DFT results

HSE06-D3(BJ)//r2SCAN+rVV10 with a ωB97M-V cluster correction gives the etch step (*Si)3Si• + BCl3(g) → (*Si)3SiCl + BCl2(g) (the dangling bond taking Cl from BCl3) on Si(111), with one F on each top Si atom (1.15 nm² cell) (remark: r2SCAN+rVV10 missed its lab check on barriers; semilocal DFT tends to lower or remove radicals' barriers) a forward activation barrier starting from the adsorbed reactant of 1.31 eV, an ETS relative to the separated reactants of 1.00 eV, a reverse barrier from the adsorbed products of 0.25 eV and an overall barrier including desorption (largest rise from any state to a later one) of 1.31 eV.

r2SCAN+rVV10 gives the reaction O-H* + SiMe3(NMe2) + H2O → O-SiMe3* + HNMe2 + H2O (first ligand exchange) on SiO2(101) surface (α-cristobalite) bearing 4.9 OH/nm² as single silanols (1.63 nm² cell) (remark: this method missed its lab check on barriers; a lower path may exist) an activation barrier from an intermediate of 0.58 eV, a TS energy vs. separated reactants of -1.18 eV, a reverse barrier from the adsorbed products of 0.87 eV and an overall energy barrier including desorption (largest rise from any state to a later one) of 1.05 eV.